{"formula": "NbWSi₂C₄", "sg": "P3m1, trigonal", "case": "substitutional B impurity at the C site (next to 1 Si and 3 W), 1 in 16", "xc": "r2SCAN meta-GGA", "lattice parameter a [Å]": 3.157, "cell parameter along the c axis [Å]": 11.08, "average nearest-neighbor distance at the 4-coordinate dopant site [Å]": 2.095, "ΔV/V (per-atom volumes) [%]": 0.911}
{"formula": "Cs₂CaCl₂I₂", "sg": "I4/mmm, tetragonal", "xc": "PET-OMat-S (machine-learned potential)", "VRH shear modulus G [GPa]": 6.32, "VRH Young's modulus [GPa]": 16.31, "elastic constant C11 [GPa]": 31.42, "elastic constant C12 [GPa]": 10.37, "elastic constant C13 [GPa]": 4.70, "elastic constant C33 [GPa]": 19.35}
{"formula": "BaNCOI", "sg": "Pnma", "case": "(001) surface, 17.7 Å film", "xc": "HSE12s", "calculated minimum direct band gap [eV]": 4.984}
{"formula": "Y2Sc2O", "sg": "P4/mmm", "xc": "rev-vdW-DF2", "density of electronic states g(E) within roughly 0.4 eV on either side of the Fermi level [states/eV per atom]": 1.128}
{"formula": "FrK₂NbO₄", "sg": "I4̄2m, tetragonal", "case": "(100)-oriented surface, 13.0 Å film", "xc": "HSE06 hybrid DFT", "E_vac − E_CBM [eV]": 1.9}
{"formula": "double perovskite strontium aluminum niobate", "case": "substitutional Ru impurity at the Al site, 1 in 4", "xc": "HSE06 hybrid DFT", "remark": "doubtful: it includes the strain energy of another functional's geometry", "energy of substitution [eV]": 5.8}
{"formula": "VHfNbC₃", "sg": "P3m1, trigonal", "case": "(112̄0)-oriented surface, 7.8 Å film", "xc": "HSE12s", "density of electronic states g(E) within roughly 0.2 eV on either side of the Fermi level [states/eV per atom]": 0.248}
{"formula": "Ca₂Ag", "sg": "Pnma, orthorhombic", "case": "(110)-oriented surface, 3.5 Å film", "xc": "DFT (PBEsol)", "work function [eV]": 2.8}
{"formula": "Ca₃InN₃", "sg": "Cmcm, orthorhombic", "case": "(001)-oriented surface, 5.0 Å film", "xc": "vdW-DF-C09", "calculated minimum direct band gap [eV]": 0.682}
{"formula": "ZrTiAg", "sg": "I4mm, tetragonal", "xc": "HSE12+SOC", "density of electronic states g(E) within roughly 0.2 eV on either side of the Fermi level [states/eV per atom]": 0.321, "⟨vF⟩ [10⁵ m/s]": 5.458}
{"formula": "ordered Mg₀.₃₇₅Cd₀.₆₂₅S₀.₇₅Se₀.₂₅", "sg": "Cm, monoclinic", "case": "neutral Mg-site vacancy (next to 3 S and 1 Se), 32-atom cell", "xc": "r²SCAN+D4", "calculated widest DOS gap near the Fermi level EF [eV]": 2.089, "calculated energy gap between occupied and unoccupied states [eV]": 0.000}
{"formula": "Sc₂FeSiSn", "sg": "C2/m, monoclinic", "case": "neutral Sn on the Fe site, 30-atom cell, from the pure elements", "xc": "DFT (PBEsol)", "formation energy [eV]": 1.9}
{"formula": "bismuth selenide iodide", "sg": "Pnma, orthorhombic", "case": "substitutional Br impurity at the I site, 1 in 8", "xc": "DFT-LDA", "calculated widest DOS gap near the Fermi level EF [eV]": 1.345, "calculated energy gap between occupied and unoccupied states [eV]": 1.345, "measured": "undoped BiSeI (Pnma): optical gap = 1.28 eV (optical absorption)"}
{"formula": "LaAg9Zn3", "sg": "P-1", "case": "Mg substituting for Ag (10-fold site), 1 in 18", "xc": "r2SCAN meta-GGA", "energy of substitution [eV]": -0.2}
{"formula": "TaNbMo2Se8", "sg": "Cm", "xc": "MACE-MPA-0 (machine-learned potential)", "remark": "doubtful: it includes the strain energy of another functional's geometry", "mixing energy relative to TaMoSe₄ and NbMoSe₄ in the C2/m structure [meV per atom]": 0.085}
{"formula": "Pd₂AuCu₄", "sg": "Cmcm, orthorhombic", "xc": "SevenNet-0 (machine-learned potential)", "remark": "doubtful: it relaxed to a cell whose proportions differ from the given one's by over 8%", "E_form [eV/atom]": -0.1}
{"formula": "cadmium indium oxide", "sg": "I4₁/amd, tetragonal", "case": "substitutional Te impurity at the Cd site, 1 in 4", "xc": "r2SCAN meta-GGA", "net spin magnetisation per cell [μ_B]": 0.000, "maximum site-projected spin moment [μ_B]": 0.000}
{"formula": "Rh₂ZnGe", "sg": "Fm3̄m, cubic", "case": "neutral Ge on the Zn site, 32-atom cell", "xc": "r2SCAN meta-GGA", "mean outward NN displacement Δr around the defect [Å]": -0.030, "maximum host-atom displacement [Å]": 0.054}
{"formula": "Ti₂PtNiSi₂", "sg": "R3m, rhombohedral", "case": "neutral Si-site vacancy (4-fold site), 24-atom cell, from the pure elements", "xc": "r2SCAN meta-GGA", "formation energy [eV]": 4.0}
{"formula": "ordered InAs₀.₂Sb₀.₈", "sg": "Imm2, orthorhombic", "case": "(100)-oriented surface, 9.1 Å film", "xc": "HISS", "calculated minimum direct band gap [eV]": 1.527}
{"formula": "IrAl₃", "sg": "P4₂/mnm, tetragonal", "case": "(100)-oriented surface, 6.5 Å film", "xc": "HSE06 hybrid DFT", "density of electronic states g(E) within roughly 0.2 eV on either side of the Fermi level [states/eV per atom]": 0.307}
{"formula": "Ta₃Nb₄C₂N₅", "sg": "P3m1, trigonal", "case": "substitutional S impurity at the N site (site 1 of 5), 20% S", "xc": "vdW-DF3-opt2", "density of electronic states g(E) within roughly 0.4 eV on either side of the Fermi level [states/eV per atom]": 0.365}
{"formula": "Fe2Co2Ge", "case": "(0001) film, about 12 Å thick (on the ordered crystal's own axes)", "xc": "DFT (PBEsol)", "calculated energy gap [eV]": 0.0}
{"formula": "SrMg₂Zn₂", "sg": "I4/mmm, tetragonal", "case": "neutral Sr on the Zn site, 25-atom cell, from the pure elements", "xc": "r²SCAN+SOC", "remark": "doubtful: it includes the strain energy of another functional's geometry", "formation energy [eV]": 2.0}